[r2SCAN meta-GGA] VNb2Be6N9 [Cm, monoclinic]: net magnetic moment = 0.00 μB/atom
[r2SCAN0] SrBa2Cl6 [Immm, orthorhombic]: net magnetic moment = 0.00 μB/atom
[r2SCAN+rVV10] ZrGeTe4 [Cmc2_1, orthorhombic]: net magnetic moment = 0.00 μB/atom
[DFT (PBE)] AlLiO2 [P6_3mc, hexagonal]: net magnetic moment = 0.00 μB/atom
[r2SCAN meta-GGA] Be2TiSi [R-3m, rhombohedral]: net magnetic moment = 0.00 μB/atom
[r2SCANh] Ac3O4N3 [R-3m, rhombohedral]: net magnetic moment = 0.00 μB/atom
[r2SCAN+rVV10] Ba3SbI3 [Pm-3m]: net magnetic moment = 0.00 μB/atom
[DFT (PBE)] MnLaO4 [I4_1/a, tetragonal]: net magnetic moment = 0.00 μB/atom